DFT results

When a surface O atom (bonded to 2 Hf, and to Hf of the adsorbate; 1.5 Å below the adsorbate-free surface's top heavy atom) beside the adsorbed product of the step O-H* + O-Hf(C5H5)(NMe2)2* → (O)2Hf(C5H5)(NMe2)* + HNMe2 (earlier: HfCp(NMe2)3 binds at O-H and loses NMe2 as HNMe2) on amorphous HfO2 with 6.7 OH per nm² (coverage 0.84 per nm²) is calculated with r²SCAN+rVV10 (remark: one small patch, and a learned potential made the glass; the product may have lower forms), the O-Hf bond length (min) is 2.04 Å, the longest O–Hf bond length is 2.23 Å and the distance from surface O to the bonded Hf atom of the adsorbate is 2.10 Å.